{"formula": "monoclinic lead copper oxide PbCuO3", "sg": "#9", "xc": "r2SCAN", "heat of formation [eV/atom]": -0.83}
{"formula": "Y4Rh4Si7", "sg": "Cmcm", "xc": "r2SCAN", "heat of formation [eV/atom]": -1.02}
{"formula": "tetragonal intermetallic TiPt", "sg": "#141", "xc": "PBE", "heat of formation [eV/atom]": -0.88}
{"formula": "tetragonal magnesium aluminum sulfide MgAl2S4", "sg": "#122", "xc": "r2SCAN", "magnetic moment per atom [μ_B/atom]": 0.00}
{"formula": "tetragonal indium iodide InI2", "sg": "#80", "xc": "PBE", "magnetic moment per atom [μ_B/atom]": 0.00}
{"formula": "tetragonal scandium iron arsenide ScFe4As2", "sg": "#136", "xc": "r2SCAN", "magnetic moment per atom [μ_B/atom]": 1.49}
{"formula": "tetragonal thallium tantalum bromide TlTaBr6", "sg": "#82", "xc": "vdW-DF-cx", "heat of formation [eV/atom]": -0.89}
{"formula": "trigonal yttrium copper telluride YCuTe2", "sg": "#156", "xc": "r2SCAN", "V/N [A^3/atom]": 28.2}